Computed values

| formula | space group | case | method | remark | net magnetic moment μ [Bohr magnetons per atom] |
|---|---|---|---|---|---|
| hexagonal chromium gallium carbide (Cr<sub>3</sub>GaC<sub>2</sub>) | P6<sub>3</sub>/mmc | uniaxial strain ε = +1% along [11-20] | HSE06 | - | 1.04 |
| FeIr4Cd3 | P4/mmm | - | WC | - | 0.50 |
| hexagonal chromium rhodium arsenide (CrRhAs) | P-62m | up-up-down spin configuration | WC | - | 0.37 |
| ZrVS2 | Pmma | - | r2SCAN | - | 0.44 |
| tetragonal UGeSe | I4/mmm | uniaxial strain ε = +1% along [001] | LDA | - | 0.59 |
| tetragonal Mo-Co-Pt compound MoCo<sub>2</sub>Pt | I4/mmm | - | TPSS | - | 0.00 |
| IrRh2Co2Pt3 | Fmmm | on the lattice of IrRh2Co2Ni3 | SOGGA | - | 0.52 |
| TaCo4Ga3 | I4/mmm | - | PBEsol | - | 0.28 |
| tetragonal Mn-Fe-Pt-Ni compound Mn<sub>3</sub>Fe<sub>3</sub>Pt<sub>2</sub>Ni<sub>2</sub> | P4mm | under 1.5 GPa pressure | HSE03 | - | 2.28 |
| PuGa | I4/mmm | +2.25% uniaxial strain along [110] | LDA | doubtful: it relaxed to a cell whose proportions differ from the given one's by over 8% | 2.52 |
| rhombohedral Pt-Co-Ni compound PtCo<sub>3</sub>Ni | R3m | uniaxial strain ε = -0.75% along [010] | HSE06 | - | 1.45 |
| hexagonal plutonium iridium boride (PuIr<sub>3</sub>B<sub>2</sub>) | P6/mmm | (0001) plane strained biaxially by +1.6% | LDA | - | 0.86 |